First-principles data

Boltzmann equation in r2SCAN run on tetragonal Ga₄GeSb₂Te (No. 121) finished: fraction of the phonon thermal conductivity carried by interband tunneling at 300 K (r2SCAN BTE) = 0.77 %, κ_ph anisotropy ratio (max/min, 300 K, r2SCAN-BTE) = 1.08, lattice contribution to the thermal conductivity along the least conducting axis at 300 K, calculated by solving the BTE with the r²SCAN functional = 12.41 W/(m K), mean ratio of phonon line width to phonon frequency at 300 K (DFT-BTE, r2SCAN) = 0.72 %, directionally averaged lattice thermal conductivity κ_L at 300 K from the r2SCAN phonon BTE = 13.05 W/(m K), direction-averaged κ_L (r2SCAN, 300 K, 20 nm grains) = 2.77 W/(m K)
r2SCAN+U, with HSE06's ε∞ run on Fe4Ti2O9 (Cc) finished: maximum phonon frequency ω_max at Γ (with NAC) = 762 1/cm, largest principal refractive index = 2.54